Calculated properties

With LDA, we obtain for Ir3Ni intermetallic [Pmmm, No. 47] an electronic density of states near the Fermi level (within about 0.4 eV) of 1.175 states/eV per atom.
Calculations on Rb2SrZn2SeS3 [Cm, No. 8] with HSE06 yield a calculated E_g of 3.19 eV.
Calculations on Ta2VFe intermetallic [P4/mmm, No. 123] with PET-OMat-S (machine-learned potential) (remark: without LO-TO splitting) yield a top zone-centre optical mode of 278 1/cm.
Calculations on Zn substituting for Pd in RhPd2Cu9 [P4/mmm] (1 in 8) with r²SCAN yield an electronic density of states near the Fermi level (within about 0.4 eV) of 0.525 states/eV per atom.
Calculations on the (100) face of Mg2CdZn2S5 (magnesium cadmium zinc sulfide) [I-4m2, No. 119] (5.9 Å film) with r2SCAN+D3(BJ)-ATM yield an ionization energy of 6.14 eV.
Calculations on a neutral Ge vacancy in W2GeSi3 [P21/m] (24-atom cell) with r²SCAN yield an electronic density of states near the Fermi level (within about 0.4 eV) of 0.337 states/eV per atom.
With PET-OMat-S (machine-learned potential), we obtain for MgHfZrZn intermetallic [P4mm, No. 99] an E_form of -0.10 eV per atom.
With rev-vdW-DF2, we obtain for Ni10As2Te3Se [Amm2, No. 38] an electronic density of states near the Fermi level (within about 0.4 eV) of 0.772 states/eV per atom and an energy relative to the composition-weighted average of Ni5AsTe2 and Ni5AsSe2 in their I4/mmm forms of 0.350 meV/atom.
Calculations on the (100) face of Ag2In3Sn2 intermetallic [C2/m, No. 12] (8.3 Å film) with PBEsol (remark: doubtful) yield an electronic density of states near the Fermi level (within about 0.2 eV) of 0.391 states/eV per atom.
Calculations on the (100) surface of SrLaGe4 [I-4m2] (9.0 Å film) with PBEsol yield a workfunction of 3.30 eV.
With r2SCAN+rVV10, we obtain for the (311) face of Ni3Si (nickel silicide) [Pm-3m, No. 221] (5.2 Å film) a γ_surf of 2.83 J/m^2.
With mBEEF, we obtain for Zr4C2SbS [P-6m2, No. 187] an electronic density of states near the Fermi level (within about 0.4 eV) of 0.370 states/eV per atom.